Calculated properties

trigonal Ba2CoZnO2S2 (P3m1), under biaxial strain of +3.6% in the (0001) plane, other dimensions fixed by GGA-PBEsol (remark: doubtful) -> average electron effective mass 5.95 m_e
orthorhombic Hf2Co3NiSi4 (C222) by MS1 -> density of states within about 0.2 eV of the Fermi energy 0.564 states/eV per atom
tetragonal SnHgZn2S4 (I-42m), under biaxial strain of -3% in the (001) plane, other dimensions fixed by WC -> average electron effective mass 0.49 m_e
rhombohedral Ti3Co4Pt (R-3m) by EAM (force field) -> elastic tensor component C11 230.5 GPa, elastic tensor component C12 117.7 GPa, elastic tensor component C13 85.29 GPa, elastic tensor component C33 254.5 GPa, elastic tensor component C44 22.95 GPa
monoclinic Mg2Sc2Pd3Pt9 (Cm), ordering with Cm symmetry, 33% of pairs unlike by r2SCAN+SOC (remark: doubtful: it includes the strain energy of another functional's geometry) -> relative energy E_rel (reference: I4/mmm ordering) 2.434 meV atom⁻¹
rhombohedral Y3ScO6 (R3) by r2SCAN meta-GGA (remark: doubtful) -> direction-averaged hole mass mh (harmonic mean) 2.533 m_e
Al3Si5N9O (Pbcm) by GGA-PBEsol -> calculated Eg 1.3 eV
hexagonal MgPtO3 (P6322) by MACE-MPA-0 (machine-learned potential) -> elastic tensor component C44 28.83 GPa, ν_VRH 0.318, longitudinal sound speed in the polycrystalline material 4.961 km/s, polycrystalline transverse sound velocity 2.565 km/s, θD^el 376.6 K